Calculated properties

SiO2(101) (α-cristobalite, 4.9 single silanols/nm²), band of the O-H stretch of hydrogen-bonded OH bonded to In and Si (one mode per cell) at the reacting site after the step In-O-H* + HfCl4 → In-O-HfCl3* + HCl (earlier: InMe3 binds at O-H and loses Me as CH4, then H2O replaces the grafted group's Me with OH, releasing CH4 (twice)), 1.6 nm² cell by r2SCAN+rVV10 (remark: the product may have lower forms) → mean length of the bonds involved in the stretch 0.989 Å, Cartesian interatomic force constant along the bond 36.9 eV/Å², d(H···Cl) 2.10 Å
gallium zinc oxide (amorphous, 1 Ga per 1 Zn), O atom (bonded to 1 Ga and 2 Zn; 3.11 Å from the defect) at interstitial H (charge -1; as a hydroxyl; nearest metals Zn at 2.4 Å, Ga at 2.5 Å, Ga at 2.6 Å, Zn at 2.6 Å and Ga at 2.9 Å) by HSE06 on r2SCAN geometries (remark: such values missed their lab check; a learned potential made the glass; metals trap two of the electrons; the sign means little, as η is near 1) → ¹⁷O QCC (C_Q) 4.37 MHz
amorphous oxide with a metal composition of In:Ga:Zn = 1:1:2, In atom (bonded to 5 O; 3.68 Å from the defect) at an O vacancy (charge +2; the missing O was bonded to 2 In and 2 Zn; nearest metals Zn at 2.3 Å, In at 2.3 Å, In at 2.3 Å, Zn at 2.8 Å and Zn at 3.2 Å) by LAK on r2SCAN geometries (remark: such values missed their lab check, which had only other elements; a learned potential made the glass) → C_Q (e²qQ/h) of ¹¹⁵In 174 MHz
Janus monolayer of SnS-type SnSiS2 with the SiS half above and the SnS half below, relaxed from a polar start by LDA (remark: not checked against measurements; another form is lower than the polar one) → lattice period along the armchair axis 4.274 Å, zigzag lattice constant 3.620 Å, vertical distance between the topmost and bottommost atoms 2.74 Å, cation off-centering along the armchair direction 0.471 Å, in-plane 2D polarization 438 pC/m, electrostatic potential step ΔV (upper minus lower vacuum) -1.012 V